According to PBEsol, SiGe (space group C2/c) has a relative energy vs. Pmma ordering of -2.886 meV atom⁻¹.
According to SCAN, SnSi (space group I212121) (remark: doubtful: it includes the strain energy of another functional's geometry) has a relative energy vs. Pmma ordering of -30.47 meV atom⁻¹.